## w-BN (space group P63mc)
DFT (PBE) results
lattice constant a: 2.555 Å
cell parameter along the c axis: 4.225 Å
mass per unit volume: 3.450 g/cc
mean nearest-neighbour distance: 1.567 Å
minimum distance between any two atoms: 1.567 Å
experiment: a = 2.55 Å (wurtzite, 300 K), density = 3.47 g/cm³ (wurtzite, calculated from X-ray data)

## Pd2Pt (space group P-3m1)
DFT (r2SCAN) results
lattice constant a: 2.767 Å
cell parameter along the c axis: 13.58 Å

## MoWS3Se (space group P3m1), Bi-on-S substitution (site 2 of 3), 8.33% Bi substitution
PBE+D3(BJ) results
lattice constant a: 3.187 Å
cell parameter along the c axis: 12.71 Å
mean dopant–neighbour distance over the 3 closest atoms: 2.854 Å
relative change in volume per atom: 3.957 %

## MoWS2Se2 (space group Pm), N-on-S substitution (site 3 of 4), 25% N substitution
PBE+D3(BJ) results
lattice constant a: 5.517 Å
b-axis lattice constant: 3.188 Å
cell parameter along the c axis: 12.55 Å
mean dopant–neighbour distance over the 3 closest atoms: 2.000 Å
relative change in volume per atom: -1.262 %